Computed values

Calculations on GaN with dual cation substitution by Zn (8.33%) and Hf (8.33%) in the layered-hexagonal (h-BN-type) phase, layers held planar (zero external stress, random alloy modelled by one Ga$_{40}$Zn$_{4}$Hf$_{4}$N$_{48}$ SQS) with r²SCAN+rVV10 yield a mean Bader charge of Ga of 1.70 e, a mean Bader charge of Zn of 1.14 e, a mean Bader charge of Hf of 2.37 e and a mean Bader charge of N of -1.71 e.
Calculations on zincblende Ga$_{0.75}$Sc$_{0.25}$N with 4.17% B cation substitution (zero external stress, random alloy modelled by one Ga$_{34}$Sc$_{12}$B$_{2}$N$_{48}$ SQS) with r²SCAN+rVV10 yield a mean Bader charge of Ga of 1.62 e, a mean Bader charge of Sc of 1.88 e, a mean Bader charge of B of 2.19 e and a mean Bader charge of N of -1.71 e.
Calculations on cation-anion co-doped bulk GaN in the graphite-like hexagonal phase (sheets held planar, Zn replacing 2.08% of cations and O replacing 2.08% of anions) (zero external stress, random alloy modelled by one Ga$_{47}$ZnN$_{47}$O SQS) with r²SCAN+rVV10 yield a mean Bader charge of Ga of 1.71 e, a mean Bader charge of Zn of 1.19 e, a mean Bader charge of N of -1.71 e and a mean Bader charge of O of -1.36 e.
With r²SCAN+rVV10, we obtain for wurtzite GaN with 50% Sc on the cation sublattice ((0001) film, ε$_{xx}$ = ε$_{yy}$ = -2%, single SQS cell (Ga$_{24}$Sc$_{24}$N$_{48}$)) a mean Bader charge of Ga of 1.64 e, a mean Bader charge of Sc of 1.88 e and a mean Bader charge of N of -1.76 e.
Calculations on wurtzite-structure GaN containing 8.33 at.% zinc and 4.17 at.% niobium relative to total cations (zero external stress, random alloy modelled by one Ga$_{42}$Zn$_{4}$Nb$_{2}$N$_{48}$ SQS) with r²SCAN+rVV10 yield a mean Bader charge of Ga of 1.67 e, a mean Bader charge of Zn of 1.12 e, a mean Bader charge of Nb of 2.37 e and a mean Bader charge of N of -1.65 e.